Simulation summary

## In3Se4 in R-3m
r2SCAN+rVV10 results
density: 6.20 g/cc
energy above the lowest-energy combination of other phases: 12 meV/atom
E_coh per atom: 3.32 eV/atom
density of states at the Fermi level: 0.14 per eV per atom

## Ti₅Nb₅Ge₆ in Amm2
r2SCAN results
density: 7.04 g/cc
energy above the lowest-energy combination of other phases: 61 meV/atom
E_coh per atom: 5.54 eV/atom
density of states at the Fermi level: 0.60 per eV per atom

## RbPrCdTe3 in Cmcm
r2SCAN+rVV10 results
average volume per atom: 37.0 Å³ per atom

## ZrMo₂O₈ in C2/m
HSE06 results
computed E_g: 4.27 eV

## Ti₄TaN₄ in I4/m, Nᵢ center
r2SCAN results
N binding energy (one added atom): 2.64 eV
lattice volume expansion due to a single nitrogen interstitial: 1.9 Å³
change in the cell's net magnetic moment due to a single nitrogen interstitial: 0.00 Bohr magnetons

## TmNiSi₂ in Cmcm
r2SCAN results
shear elastic modulus: 72 GPa
elastic modulus: 184 GPa

## In₃CrO₆ in R-3
HSE06 results
computed E_g (direct): 3.03 eV

## ZrCu₂Zn in Fm-3m
r2SCAN results
density: 8.06 g/cc
energy above the lowest-energy combination of other phases: -3 meV/atom
E_coh per atom: 3.99 eV/atom
density of states at the Fermi level: 0.31 per eV per atom

## La₂Ni₃Zn in R-3m
r2SCAN results
net magnetization: 0.00 μ_B/atom

## MgIrSi in Pnma
r2SCAN results
density: 8.81 g/cc
energy above the lowest-energy combination of other phases: -72 meV/atom
E_coh per atom: 5.26 eV/atom
density of states at the Fermi level: 0.35 per eV per atom

## In₃AlN₄ in Cm
r2SCAN results
computed E_g: 0.73 eV

## Zr5Pb3 in P63/mcm, (10-12) surface
r2SCAN results
work function Φ: 4.02 eV

## clinopyroxene NaMnGe₂O₆(11-1) slab
r2SCAN+U results
specific surface energy: 0.81 J m-2

## YHfZr₂N₄ in R3m
r2SCAN results
density: 8.43 g/cc
energy above the lowest-energy combination of other phases: 25 meV/atom
E_coh per atom: 7.07 eV/atom
density of states at the Fermi level: 0.29 per eV per atom

## Cs₂Cd₂O₃ in P2₁/c
r2SCAN results
net magnetization: 0.00 μ_B/atom

## Co₁₀AlB₃ in Fm-3m
r2SCAN results
bulk modulus: 225 GPa

## NiZrTe2 in Cmce, (010) surface, no spin
r2SCAN+rVV10 results
work function Φ: 4.84 eV

## antiperovskite La₃InN(110) slab
r2SCAN+rVV10 results
specific surface energy: 1.18 J m-2

## Bi3AuO6 in P2/m
HSE06 with spin-orbit coupling results
computed E_g: 2.38 eV

## tetragonal Y₂Ge₂O₇
r2SCAN results
shear elastic modulus: 61 GPa
elastic modulus: 161 GPa

## Zn₃Ta₂O₈(110) slab in C2/c
HSE06, as a correction to r2SCAN+rVV10 results
ionization energy (HSE06): 8.51 eV
E_vac − E_CBM (HSE06, most stable face): 3.01 eV

## Ir2BeGa in Fm-3m, interstitial Ni
r2SCAN results
change in the cell's net magnetic moment due to a single nickel interstitial: 0.89 Bohr magnetons

## Nb₂Be₁₇(21-31) slab in R-3m
r2SCAN results
specific surface energy: 2.82 J m-2

## TiSeBr in P2₁/m
r2SCAN+rVV10 results
interlayer sliding barrier: 5.43 meV/Å^2
sliding energy barrier (higher value if there are two interlayer gaps): 5.43 meV/Å^2